First-principles data

BaV2PdO8 (P-3), ε_biax = -1% in the (11-20) plane / DFT-PBEsol (remark: without LO-TO splitting) / maximum zone-center phonon frequency (no LO-TO splitting): 933 cm⁻¹
Mn2FeNi (Pmm2), at p = 4 GPa / MEAM (force field) (remark: without LO-TO splitting) / maximum zone-center phonon frequency (no LO-TO splitting): 264 cm⁻¹
ordered Hf0.5Ti1.5P (I4mm) / DFT-PBEsol (remark: without LO-TO splitting) / maximum zone-center phonon frequency (no LO-TO splitting): 402 cm⁻¹
ordered In0.6Ga0.2Al0.2P (Cm), at p = 2 GPa / DFT-r2SCAN (remark: without LO-TO splitting) / maximum zone-center phonon frequency (no LO-TO splitting): 439 cm⁻¹